Computed values

## As5 In6 Sb1 [Cm, No. 8], (010) facet, slab thickness = 13.1 Å
RPBE+D3 results
remark: doubtful: it includes the strain energy of another functional's geometry
surface energy: 0.6 J/m²

## calcium orthostannate (Ca2SnO4) [Pbam, No. 55], (010) facet, slab thickness = 4.8 Å
PBEsol results
surface energy: 1.3 J/m²

## Pb4 S1 Se1 Te2 [C2/m, No. 12], (010) facet, slab thickness = 11.0 Å
PBEsol results
mean distance to the nearest neighbour: 2.939 Å
distance between the film's outermost nuclei: 8.994 Å
shortest distance between two atoms: 2.786 Å

## Fe2CoNi [P4/mmm], (110) surface, 5.4 Å film
EAM (force field) results
surface energy: 1.8 J/m²